Simulation summary

## trigonal ordered Mg0.5Zn0.5S0.625Te0.375 in P3m1, no. 156, Br(S) center (site 3 of 5), site fraction 1/15
MVS results
theoretical electronic gap between occupied and empty levels: 0.000 eV

## tetragonal ordered Hf0.5Ti0.5Zn in P4/mmm, no. 123, Sc(Ti) center, site fraction 1/8
GGA-PBEsol results
theoretical electronic gap between occupied and empty levels: 0.000 eV

## orthorhombic H2NiC2N4 in Pnnm, no. 58, Sb(Ni) center, site fraction 1/4
TPSS results
theoretical electronic gap between occupied and empty levels: 0.000 eV

## rhombohedral K2SrSnBr6 in R3, no. 146, Ga(Sn) center, site fraction 1/4
DD-r2SCANH results
theoretical electronic gap between occupied and empty levels: 2.239 eV
net magnetic moment of the simulation cell (spin only): 1 Bohr magnetons
largest local spin magnetic moment μ_spin: 0.419 Bohr magnetons

## rhombohedral carbon in R-3m, no. 166, S(C) center (site 1 of 2), 6.25% S doping
GFN1-xTB (tight binding) results
theoretical electronic gap between occupied and empty levels: 0.000 eV

## cubic HfRh3B in Pm-3m, no. 221
GGA-PBEsol results
theoretical electronic gap between occupied and empty levels: 0.000 eV

## rhombohedral Y8CGe3Te4 in R-3m, no. 166, Sb(Ge) center, site fraction 1/6
r2SCAN+rVV10 results
theoretical electronic gap between occupied and empty levels: 0.000 eV

## monoclinic Zr2TiPdNi3As4 in Pm, no. 6, Pt(Pd) center, site fraction 1/4
HISS results
theoretical electronic gap between occupied and empty levels: 0.000 eV

## orthorhombic RbB2NbO6 in Pmn21, no. 31, Mo(Nb) center, site fraction 1/4
DD-RSH-CAM results
theoretical electronic gap between occupied and empty levels: 4.566 eV
net magnetic moment of the simulation cell (spin only): 1 Bohr magnetons
largest local spin magnetic moment μ_spin: 0.934 Bohr magnetons

## orthorhombic magnesium selenate in Pnma, no. 62, P(O) center (site 3 of 3), site fraction 1/32
DFT-LDA results
theoretical electronic gap between occupied and empty levels: 0.824 eV

## orthorhombic AgPS in Pnma, no. 62, Bi(S) center, site fraction 1/8
r2SCAN meta-GGA results
theoretical electronic gap between occupied and empty levels: 0.000 eV

## trigonal ordered In0.125Ga0.375Al0.5N in P3m1, no. 156, Zn(Al) center (site 4 of 4), site fraction 1/12
DD-r2SCANH results
theoretical electronic gap between occupied and empty levels: 0.000 eV

## tetragonal Pb2CdSSe2 in I4mm, no. 107
DFT-LDA results
theoretical electronic gap between occupied and empty levels: 0.000 eV

## rhombohedral barium hexafluoroplumbate in R-3m, no. 166, Vac(F)[0] center, supercell size: 24 atoms
HISS results
theoretical electronic gap between occupied and empty levels: 2.033 eV
net magnetic moment of the simulation cell (spin only): 1 Bohr magnetons
largest local spin magnetic moment μ_spin: 0.208 Bohr magnetons

## stannite-type Cu2ZnGeTe4, Sn(Zn) center, site fraction 1/4
HSE06 hybrid DFT results
theoretical electronic gap between occupied and empty levels: 0.000 eV

## triclinic BiSb5SeTe8 in P1, no. 1, Vac(Te)[0] center (site 8 of 8), supercell size: 30 atoms
revTPSS results
theoretical electronic gap between occupied and empty levels: 0.140 eV